{"compound": "BaAgScTe3", "space_group": "P21/m, No. 11", "method": "r²SCAN+rVV10", "gap slope with pressure [meV/GPa]": -45.7, "computed gap slope with log volume [eV]": 1.68, "computed least direct gap slope with log volume [eV]": 1.04, "hydrostatic bulk modulus [GPa]": 36.7}
{"compound": "SrZr3O4F6", "space_group": "Fm-3m, No. 225", "method": "r2SCAN", "gap slope with pressure [meV/GPa]": 10.4, "computed gap slope with log volume [eV]": -1.78, "computed least direct gap slope with log volume [eV]": -1.88, "hydrostatic bulk modulus [GPa]": 170}
{"compound": "Ba3MoO6", "space_group": "C2/m, No. 12", "method": "r2SCAN", "gap slope with pressure [meV/GPa]": 8.6, "computed gap slope with log volume [eV]": -0.84, "computed least direct gap slope with log volume [eV]": -1.60, "hydrostatic bulk modulus [GPa]": 97.7}
{"compound": "YAlWO6", "space_group": "P-31c", "method": "r2SCAN", "gap slope with pressure [meV/GPa]": 9.4, "computed gap slope with log volume [eV]": -1.56, "computed least direct gap slope with log volume [eV]": -1.68, "hydrostatic bulk modulus [GPa]": 166}
{"compound": "FeSc2SnO6", "space_group": "P1", "method": "r²SCAN+U", "gap slope with pressure [meV/GPa]": 6.1, "computed gap slope with log volume [eV]": -1.08, "computed least direct gap slope with log volume [eV]": -1.08, "log moment slope with log volume": 0.01, "hydrostatic bulk modulus [GPa]": 176}
{"compound": "Na2Nb3Cl9", "space_group": "C2/m", "method": "r2SCAN", "gap slope with pressure [meV/GPa]": -26.7, "computed gap slope with log volume [eV]": 0.58, "computed least direct gap slope with log volume [eV]": 0.42, "hydrostatic bulk modulus [GPa]": 21.8}
{"compound": "MgCdSn2As4", "space_group": "I-4", "method": "r²SCAN+rVV10", "gap slope with pressure [meV/GPa]": 84.0, "computed gap slope with log volume [eV]": -4.74, "computed least direct gap slope with log volume [eV]": -4.74, "hydrostatic bulk modulus [GPa]": 56.5}
{"compound": "SbSiSe3", "space_group": "R-3, No. 148", "method": "r²SCAN+rVV10", "gap slope with pressure [meV/GPa]": -136, "computed gap slope with log volume [eV]": 3.32, "computed least direct gap slope with log volume [eV]": 3.32, "hydrostatic bulk modulus [GPa]": 24.5}
{"compound": "α-barium pyrophosphate", "method": "r2SCAN", "gap slope with pressure [meV/GPa]": 63.8, "computed gap slope with log volume [eV]": -3.74, "computed least direct gap slope with log volume [eV]": -3.74, "hydrostatic bulk modulus [GPa]": 58.6}
{"compound": "K2MnTe2", "space_group": "Ibam, No. 72", "method": "r²SCAN+rVV10", "gap slope with pressure [meV/GPa]": -31.7, "computed gap slope with log volume [eV]": 0.65, "computed least direct gap slope with log volume [eV]": 0.43, "log moment slope with log volume": 0.11, "hydrostatic bulk modulus [GPa]": 20.6}
{"compound": "V3O5F3", "space_group": "Cc, No. 9", "method": "r²SCAN+U", "gap slope with pressure [meV/GPa]": -28.9, "computed gap slope with log volume [eV]": 1.59, "computed least direct gap slope with log volume [eV]": 1.29, "log moment slope with log volume": -0.03, "hydrostatic bulk modulus [GPa]": 55.0}
{"compound": "SrWN3", "space_group": "P1, No. 1", "method": "r2SCAN", "gap slope with pressure [meV/GPa]": 21.9, "computed gap slope with log volume [eV]": -2.26, "computed least direct gap slope with log volume [eV]": -1.45, "hydrostatic bulk modulus [GPa]": 103}